Computed values

crystal & case & theory & remark & result \\
\hline
[MoO4]2- + C3H6O3 = [MoO3(C3H4O3)]2- + H2O (aqueous) & ligand, in any protonation state: L-lactate & ωB97M-V/SMD//B3LYP-D4 with no outer waters & not checked against measurements, and ωB97M-V/SMD's mean absolute error on binding constants is 8.1 log units & common logarithm of the reaction equilibrium constant at 25 °C 6.1; ΔG° of reaction at 25 °C -34.6 kJ/mol \\
binding of H4SiO4 to [ReO3(OH)(H2O)] in water to give [ReO3(H3SiO4)(H2O)2] & ligand, in any protonation state: silicate & ωB97M-V/SMD//B3LYP-D4 with 12 explicit outer waters & not checked against measurements, and ωB97M-V/SMD's mean absolute error on binding constants is 1.8 log units; a species may have a lower form & common logarithm of the reaction equilibrium constant at 25 °C -0.8; ΔG° of reaction at 25 °C 4.8 kJ/mol \\
the aqueous equilibrium [TaO(OH)3(H2O)2] + C3H4O4 ⇌ [Ta(C3H2O4)(OH)3(H2O)] + 2 H2O & ligand, in any protonation state: malonate & ωB97M-V/C-PCM//B3LYP-D4 with no outer waters & not checked against measurements, and ωB97M-V/SMD's mean absolute error on binding constants is 8.1 log units & common logarithm of the reaction equilibrium constant at 25 °C 9.4 \\
the aqueous equilibrium [Zr(OH)2(H2O)6]²⁺ + H3PO4 ⇌ [Zr(H2PO4)(OH)(H2O)6]²⁺ + H2O & ligand, in any protonation state: phosphate & ωB97M-V/SMD//B3LYP-D4 with no outer waters & not checked against measurements, and ωB97M-V/SMD's mean absolute error on binding constants is 8.1 log units & common logarithm of the reaction equilibrium constant at 25 °C 6.4; ΔG° of reaction at 25 °C -36.6 kJ/mol \\
aqueous equilibrium [Hf(OH)2(H2O)6]²⁺ + HSO4⁻ + H⁺ ⇌ [Hf(SO4)(H2O)7]²⁺ + H2O & ligand, in any protonation state: sulfate & ωB97M-V/C-PCM//B3LYP-D4 with no outer waters and a literature proton hydration energy & not checked against measurements, and ωB97M-V/SMD's mean absolute error on binding constants is 8.1 log units & common logarithm of the reaction equilibrium constant at 25 °C -1.3 \\
substitution step from [B(OH)4]⁻ to [B(HO2)(OH)3]⁻ in water (H2O2 consumed, H2O released) & ligand, in any protonation state: peroxide & r2SCAN-D4/SMD//B3LYP-D4 with 12 explicit outer waters & not checked against measurements, and ωB97M-V/SMD's mean absolute error on binding constants is 1.8 log units & common logarithm of the reaction equilibrium constant at 25 °C 0.2 \\
H⁺-consuming complexation of aqueous [Ti(OH)4(H2O)2] by H2NSO3⁻ yielding [Ti(H2NSO3)(OH)3(H2O)2] and H2O & ligand, in any protonation state: sulfamate & r2SCAN-D4/SMD//B3LYP-D4 with no outer waters and a literature proton hydration energy & not checked against measurements, and ωB97M-V/SMD's mean absolute error on binding constants is 8.1 log units & common logarithm of the reaction equilibrium constant at 25 °C 3.6 \\
association equilibrium [TiO(OH)4]²⁻ + C2H4O2 ⇄ [TiO(C2H3O2)(OH)3(H2O)]²⁻ in aqueous medium & ligand, in any protonation state: acetate & ωB97M-V/SMD//B3LYP-D4 with 12 explicit outer waters & not checked against measurements, and ωB97M-V/SMD's mean absolute error on binding constants is 1.8 log units & common logarithm of the reaction equilibrium constant at 25 °C 4.8; ΔG° of reaction at 25 °C -27.4 kJ/mol \\
the aqueous equilibrium [PtCl2(OH)2(H2O)2] + Cl⁻ + H⁺ ⇌ [PtCl3(OH)(H2O)2] + H2O & - & r2SCAN-D4/SMD//B3LYP-D4 with no outer waters and a literature proton hydration energy & not checked against measurements, and ωB97M-V/SMD's mean absolute error on binding constants is 8.1 log units & common logarithm of the reaction equilibrium constant at 25 °C 11.2 \\
the aqueous equilibrium [Hf(OH)2(H2O)6]²⁺ + H4SiO4 ⇌ [Hf(H3SiO4)(OH)(H2O)5]²⁺ + 2 H2O & ligand, in any protonation state: silicate & ωB97M-V/SMD//B3LYP-D4 with 12 explicit outer waters plus a DLPNO-CCSD(T) correction found without them & not checked against measurements, and ωB97M-V/SMD's mean absolute error on binding constants is 1.8 log units & common logarithm of the reaction equilibrium constant at 25 °C 3.4 \\
substitution step from [Ge(OH)5]⁻ to [Ge(C4H4O6)(OH)3(H2O)]⁻ in water (C4H6O6 consumed, H2O released) & ligand, in any protonation state: L-tartrate & DLPNO-CCSD(T)/CBS//B3LYP-D4 plus ωB97M-V/SMD solvation with no outer waters & not checked against measurements, and ωB97M-V/SMD's mean absolute error on binding constants is 8.1 log units & common logarithm of the reaction equilibrium constant at 25 °C 8.2 \\
reaction of [WO2(C2H4NO2)(OH)(H2O)] with C2H5NO2 in water to give [WO2(C2H4NO2)(C2H5NO2)(OH)] and H2O & ligand, in any protonation state: glycinate & ωB97M-V/C-PCM//B3LYP-D4 with no outer waters & not checked against measurements, and ωB97M-V/SMD's mean absolute error on binding constants is 8.1 log units & common logarithm of the reaction equilibrium constant at 25 °C 4.4 \\
aqueous ligand substitution [TaCl(OH)4(H2O)] + H⁺ + Cl⁻ → [TaCl2(OH)3(H2O)] + H2O & - & r2SCAN-D4/SMD//B3LYP-D4 with no outer waters and a literature proton hydration energy & not checked against measurements, and ωB97M-V/SMD's mean absolute error on binding constants is 8.1 log units & common logarithm of the reaction equilibrium constant at 25 °C 4.3 \\
aqueous equilibrium [TeCl3(OH)(H2O)] + Cl⁻ + H⁺ ⇌ [TeCl4(H2O)2] & - & PBE0-D3(BJ)/SMD//B3LYP-D4 with 12 explicit outer waters & not checked against measurements, and ωB97M-V/SMD's mean absolute error on binding constants is 1.8 log units & common logarithm of the reaction equilibrium constant at 25 °C -8.7 \\
substitution step from [BF3(OH)]⁻ to [BF4]⁻ in water (HF consumed, H2O released) & - & LC-ωPBE-D3(BJ)/SMD//B3LYP-D4 with no outer waters & not checked against measurements, and ωB97M-V/SMD's mean absolute error on binding constants is 8.1 log units & common logarithm of the reaction equilibrium constant at 25 °C 7.7 \\
aqueous equilibrium [NbO(OH)4(H2O)]⁻ + C2H2O4 ⇌ [NbO(C2O4)(OH)2(H2O)]⁻ + 2 H2O & ligand, in any protonation state: oxalate & PBE0-D3(BJ)/SMD//B3LYP-D4 with 12 explicit outer waters & not checked against measurements, and ωB97M-V/SMD's mean absolute error on binding constants is 1.8 log units & common logarithm of the reaction equilibrium constant at 25 °C 15.1 \\
reaction of [MoO2(H3SiO4)(OH)(H2O)2] with H4SiO4 in water to give [MoO2(H3SiO4)2(H2O)2] and H2O & ligand, in any protonation state: silicate & PBE0-D3(BJ)/SMD//B3LYP-D4 with no outer waters & not checked against measurements, and ωB97M-V/SMD's mean absolute error on binding constants is 8.1 log units & common logarithm of the reaction equilibrium constant at 25 °C -0.1 \\
the aqueous equilibrium [Hf(OH)4(H2O)2] + NO3⁻ + H⁺ ⇌ [Hf(NO3)(OH)3(H2O)3] & ligand, in any protonation state: nitrate & ωB97M-V/SMD//B3LYP-D4 with 12 explicit outer waters plus a DLPNO-CCSD(T) correction found without them & not checked against measurements, and ωB97M-V/SMD's mean absolute error on binding constants is 1.8 log units & common logarithm of the reaction equilibrium constant at 25 °C 4.6 \\
the aqueous equilibrium [MoO2F4]²⁻ + HF ⇌ [MoOF5(OH)]²⁻ & - & ωB97M-V/C-PCM//B3LYP-D4 with no outer waters & not checked against measurements, and ωB97M-V/SMD's mean absolute error on binding constants is 8.1 log units & common logarithm of the reaction equilibrium constant at 25 °C -12.2 \\
the aqueous equilibrium [CrO2(OH)2] + HF ⇌ [CrO2F(OH)] + H2O & - & ωB97M-V/SMD//B3LYP-D4 with no outer waters & not checked against measurements, and ωB97M-V/SMD's mean absolute error on binding constants is 8.1 log units & common logarithm of the reaction equilibrium constant at 25 °C 1.5; ΔG° of reaction at 25 °C -8.4 kJ/mol \\
the aqueous equilibrium [SiO(OH)3]⁻ + C3H6O3 ⇌ [Si(C3H4O3)(OH)3]⁻ + H2O & ligand, in any protonation state: L-lactate & DLPNO-CCSD(T)/CBS//B3LYP-D4 plus ωB97M-V/SMD solvation with no outer waters & not checked against measurements, and ωB97M-V/SMD's mean absolute error on binding constants is 8.1 log units & common logarithm of the reaction equilibrium constant at 25 °C 10.0 \\
aqueous equilibrium [CrO3F]⁻ + HF ⇌ [CrO2F2(OH)]⁻ & - & ωB97M-V/SMD//B3LYP-D4 with no outer waters & not checked against measurements, and ωB97M-V/SMD's mean absolute error on binding constants is 8.1 log units & common logarithm of the reaction equilibrium constant at 25 °C -11.5; ΔG° of reaction at 25 °C 65.7 kJ/mol \\
reaction [TaO(OH)3(H2O)2] + C4H7NO4 ⇌ [Ta(C4H5NO4)(OH)3] + 3 H2O in aqueous solution & ligand, in any protonation state: L-aspartate & ωB97M-V/SMD//B3LYP-D4 with no outer waters & not checked against measurements, and ωB97M-V/SMD's mean absolute error on binding constants is 8.1 log units & common logarithm of the reaction equilibrium constant at 25 °C 10.2; ΔG° of reaction at 25 °C -58.1 kJ/mol \\
reaction of [TaO(OH)3(H2O)2] with C3H7NO2 in water to give [Ta(C3H7NO2)(OH)5] and H2O & ligand, in any protonation state: β-alaninate & r2SCAN-D4/SMD//B3LYP-D4 with no outer waters & not checked against measurements, and ωB97M-V/SMD's mean absolute error on binding constants is 8.1 log units & common logarithm of the reaction equilibrium constant at 25 °C 4.5 \\